Calculated properties

Within rev-vdW-DF2, MoO2Cl2 adsorbed on Si-terminated Mo3Si(110) precovered with 7.4 CH3 per nm² (1.35 nm² cell) (remark: the surface itself rearranges; the layer rearranges into a higher form than its reference, and a lower one may exist; the layer has a lower arrangement that the search missed) is found to have a longest Mo-O bond length within the adsorbate of 2.18 Å.